Computed values

compound & space group & case & theory & remark & result \\
\hline
MoN6Ta5 & #174 & neutral antisite Mo on the Ta sublattice (Mo_Ta) (site 3 of 4), 36-atom supercell & r2SCAN+D3(BJ) & - & D(E) averaged from about 0.4 eV below to about 0.4 eV above EF 0.315 states/eV per atom \\
Pt5Rh4Zn & #123 & (1 0 1)-oriented surface, 5.4-Å-thick slab & PBEsol & - & surface energy σ 2.26 J/m^2 \\
PtSnY & #189 & - & PET-OMat-S (machine-learned potential) & - & C44 60.38 GPa; ν_VRH 0.289; longitudinal sound velocity vl (polycrystalline) 4.156 km/s; S-wave velocity of the polycrystalline material 2.264 km/s; θD from the mean sound velocity 268.3 K \\
Sr2IrAuIn4 & Amm2 & neutral Ir vacancy, 32-atom cell & optB88-vdW & - & D(E) averaged from about 0.4 eV below to about 0.4 eV above EF 0.480 states/eV per atom \\
Br5ClN2Y4 & #8 & - & r2SCAN & - & me* 1.23 m_e \\
C4HfTa3 & #139 & vanadium dopant on a Ta site (site 1 of 2), 1/12 substitution & LDA & - & D(E) averaged from about 0.4 eV below to about 0.4 eV above EF 0.308 states/eV per atom \\
Ac4Cl5Co & #71 & (1 0 0)-oriented surface, 6.0-Å-thick slab & r2SCAN & - & D(E) averaged from about 0.2 eV below to about 0.2 eV above EF 0.151 states/eV per atom \\
AlIn2Zr & #139 & (1 0 0)-oriented surface, 10.3-Å-thick slab & PBEsol & - & WF 4.24 eV \\
rock-salt quicklime & #225 & Ir dopant on a Ca site (Ir_Ca), 1/16 substitution & r2SCAN & - & net μ_spin per cell 1 μ_B \\
La2O6PtZn & #148 & (11-20)-oriented surface, 5.7-Å-thick slab & r2SCAN & - & electron affinity (EA) 4.95 eV \\
Ca2PSb2Sc2 & #139 & (1 0 0)-oriented surface, 9.7-Å-thick slab & r2SCAN+SOC & - & WF 3.04 eV \\
Cl4CsH2Rb & #97 & (1 0 0)-oriented surface, 14.3-Å-thick slab & r2SCAN+SOC & doubtful: it includes the strain energy of another functional's geometry & surface energy σ 0.12 J/m^2 \\